DFT results

LaLiP₂Pb (space group No. 47); SevenNet-0 (machine-learned potential); atomic volume: 22.8 A^3/atom
chalcopyrite Sb₂SnZn; r2SCAN; atomic volume: 31.5 A^3/atom